- Cl1 Mn2 P1 in #166, P = 6 GPa: PBE highest spin magnetic moment among all atomic sites 3.469 μ_B
- Cd5 Se2 Te3 in #160: r2SCAN m<sub>e</sub>* 0.09 m₀
- Hf1 N3 Ta1 Ti1 in #156: r2SCAN atomic volume 11 A^3/atom
- Al3 Nb1 in #65: PET-OMat-S (machine-learned potential) lowest optical-branch frequency at the BZ center (negative for an imaginary mode) 117.1 cm⁻¹
- Li3 Mn1 O3 in #136: r2SCAN highest spin magnetic moment among all atomic sites 3.650 μ_B
- Mo1 N2 W1 in #156: PET-MAD-S 1.6 (machine-learned potential) E<sub>form</sub> -0.4 eV per atom
- Mn2 Mo1 in #194: PBE atomic volume 12 A^3/atom
- wurtzite AlN in P63mc, -1% biaxial strain in the (0001) plane: MEAM (force field) strain energy 2.398 meV/atom, half-trace of the in-plane stress tensor (compression negative) -3.745 GPa
- Al1 Au1 I4 in #166: PBE+D3(BJ) a 4.093 Å, lattice constant c 38.49 Å, mass density 6.527 g/cm³, avg. NN distance r<sub>NN</sub> 2.901 Å, shortest Al–X distance (X in the first shell) 2.888 Å, largest Al–ligand distance in the first coordination shell 2.888 Å
- As2 Nb3 P4 Ta3 in #8, -2% (001) biaxial strain: PBE a 11.78 Å, lattice parameter b 3.296 Å, lattice constant c 10.38 Å, mass density 9.398 g/cm³, avg. NN distance r<sub>NN</sub> 2.530 Å, shortest P–X distance (X in the first shell) 2.499 Å
- AlB2-type TiB<sub>2</sub> in #191, P = 4 GPa: PW91 DOS within ~0.2 eV of E<sub>F</sub> 0.126 states/eV per atom
- Ge3 Mo2 Nb2 Si5 in #38: PBE DOS within ~0.4 eV of E<sub>F</sub> 0.306 states/eV per atom